Computed values

Compound & Symmetry & System & Method & Result \\
\hline
YNiSn & P31m, #157 & $\mathrm{Al_{Sn}}$, 1 in 9 & r2SCAN & D(E) averaged from about 0.4 eV below to about 0.4 eV above E$_F$ 0.464 states/eV per atom \\
TiCu2 & P63/mmc & - & r2SCAN & D(E) averaged from about 0.4 eV below to about 0.4 eV above E$_F$ 0.746 states/eV per atom; spin polarisation near the Fermi level 18.35 %; largest on-site spin moment 1.279 Bohr magnetons \\
ZrNiGe$_2$ & P4/nmm, #129 & - & PBEsol & D(E) averaged from about 0.4 eV below to about 0.4 eV above E$_F$ 0.636 states/eV per atom \\
Ag$_2$CuSbTe$_4$ & I$\bar{4}$2m, #121 & - & AM05 & D(E) averaged from about 0.4 eV below to about 0.4 eV above E$_F$ 0.477 states/eV per atom \\